Formula  Space group  Functional  Result  observed
Ti<sub>2</sub>ZrPb<sub>3</sub>O<sub>9</sub>  Cmm2  PBE  lattice constant a 5.576 Å; lattice constant b 16.73 Å; lattice constant c 4.572 Å; density 7.419 g/cm³; mean distance to the nearest neighbour 2.018 Å  -
omega-phase Ti  -  r2SCAN  elastic Debye temperature 502.3 K  Ti (P63/mmc): Debye temperature = 425 K (calorimetric, from low-temperature specific heat, critically selected value)